Simulation summary

| compound | symmetry | system | theory | remark | ¹⁷⁷Hf isotropic hyperfine parameter a$_{iso}$ [MHz] | ¹⁷⁷Hf anisotropic hyperfine parameter b (A∥ = a + 2b) [MHz] |
|---|---|---|---|---|---|---|
| hafnon (HfSiO$_{4}$) | - | Sn$_\text{Hf}$, charge +1, spin 1/2, about C1 symmetry, nucleus: Hf with 8 O at 2.05 to 2.28 Å, 2.12 Å from the atom with the most spin | HSE06 | the isotropic part lacks core polarization | -17.0 | -0.63 |
| monoclinic HfO2 | P21/c | S on O's site next to S on O's site, charge +1, spin 1/2, on the O site with 3 Hf at a mean 2.08 Å and the O site with 3 Hf at a mean 2.08 Å, about C1 symmetry, nucleus: Hf with 6 O at 2.04 to 2.25 Å and 1 S at 2.55 Å, 5.09 Å from the atom with the most spin | r2SCAN on HSE06 geometries | this charge is never the stable one; the isotropic part lacks core polarization | 90.2 | 9.56 |
| ZrHfO$_{4}$ | Pc | (Y$_\text{Zr}$–Y$_\text{Zr}$) defect complex, polar orthorhombic phase, Hf and Zr in alternate (001) planes, charge -1, spin 1/2, about C1 symmetry, nucleus: Hf with 7 O at 2.05 to 2.21 Å, 2.17 Å from the atom with the most spin | HSE06 | this charge is never the stable one; the isotropic part lacks core polarization | -19.6 | 0.66 |